According to PBEsol, the (110) Cu2Ni2Co surface (I4/mmm) (slab thickness = 6.9 Å) has a surface energy of 2.31 J/m2.
According to PBE, the (11-20) GaInPSb surface (P3m1) (slab thickness = 8.4 Å) (remark: doubtful: it includes the strain energy of another functional's geometry) has a surface energy of 0.13 J/m2.
According to PBEsol+D3(BJ), the (11-20) surface of ZnSiN2 (R3m) (7.7 Å film) (remark: doubtful: it includes the strain energy of another functional's geometry) has a surface energy of 1.87 J/m2.
At the PET-OMat-S (machine-learned potential) level, the (010) surface of Sc3In2GaN6 (C2/m) (14.4 Å film) shows a surface energy of 1.75 J/m2.
At the SevenNet-0 (machine-learned potential) level, the (101) surface of Ni2B (I4/mcm) (8.0 Å film) shows a surface energy of 1.96 J/m2.
At the LDA level, the (110) potassium surface (Im-3m) (slab thickness = 7.4 Å) (remark: doubtful: it includes the strain energy of another functional's geometry) shows a surface energy of 0.13 J/m2. Experimentally, K (Im-3m) has a mean surface energy of 0.12 J/m².
At the PBE level, the (10-11) surface of GaAlO3 (R-3) (4.1 Å film) shows a surface energy of 1.08 J/m2.
According to PBEsol, the (100) NiRu surface (C2/m) (slab thickness = 12.5 Å) (remark: doubtful: it includes the strain energy of another functional's geometry) has a surface energy of 2.66 J/m2.
According to r2SCAN, the (100) t-zirconia surface (slab thickness = 10.8 Å) (remark: doubtful: it includes the strain energy of another functional's geometry) has a surface energy of 1.29 J/m2. As measured, ZrO2 (tetragonal, P42/nmc) has a mean surface energy of 0.9 J/m² (powder, nanostructure, surface enthalpy, nanocrystalline, area from XRD crystallite size, oxide melt solution calorimetry).
At the PBEsol level, the (11-20) Mn3Cd2Te5 surface (R3m) (slab thickness = 9.0 Å) (remark: not the ground state) shows a surface energy of 0.32 J/m2.
At the SCC-DFTB (tight binding) level, the (100) AgSi4 surface (Fmmm) (slab thickness = 4.9 Å) shows a surface energy of 0.53 J/m2.
At the revPBE+D3(BJ) level, the (100) In2BAlN4 surface (I-4) (slab thickness = 6.8 Å) (remark: doubtful: it includes the strain energy of another functional's geometry) shows a surface energy of 2.67 J/m2.
According to PBEsol, the (110) indium phosphide surface (slab thickness = 6.3 Å) (remark: doubtful: it includes the strain energy of another functional's geometry) has a surface energy of 0.74 J/m2. In experiments on the (110) surface of InP (F-43m), the surface energy is 0.86 J/m² ((110) face, fracture surface energy).
According to PET-MAD-S 1.6 (machine-learned potential), the (11-20) surface of ScCu2N2I (P-6m2) (9.7 Å film) has a surface energy of 0.52 J/m2.
At the PBEsol level, the (10-10) AlGa5N6 surface (P31m) (slab thickness = 4.8 Å) shows a surface energy of 1.98 J/m2.
According to PBEsol, the (001) KSbS2 surface (C2/c) (slab thickness = 8.9 Å) has a surface energy of 0.23 J/m2.
At the PBEsol level, the (110) sodium sulfide surface (Fm-3m) (slab thickness = 6.8 Å) (remark: doubtful: it includes the strain energy of another functional's geometry) shows a surface energy of 0.43 J/m2.
According to PET-OMAD-S (machine-learned potential), the (100) Mo5W2 surface (C2/m) (slab thickness = 14.0 Å) has a surface energy of 3.54 J/m2.
According to PBEsol, the (100) RbCsO2 surface (Imm2) (slab thickness = 6.3 Å) has a surface energy of 0.42 J/m2.
At the LDA level, the (110) surface of ThS (Fm-3m) (10.0 Å film) shows a surface energy of 1.57 J/m2.
According to PBEsol+D3, the (110) surface of zinc-blende GaN (F-43m) (9.5 Å film) (remark: doubtful: it includes the strain energy of another functional's geometry) has a surface energy of 2.34 J/m2.
At the SevenNet-0 (machine-learned potential) level, the (11-20) SnPb2S2Se surface (P3m1) (slab thickness = 8.5 Å) shows a surface energy of 0.16 J/m2.
At the PBEsol level, the (001) surface of NbS2 (P42/mnm) (4.9 Å film) shows a surface energy of 1.08 J/m2.
According to PBEsol, the (110) InSc3YN5 surface (I4mm) (slab thickness = 4.6 Å) has a surface energy of 1.07 J/m2.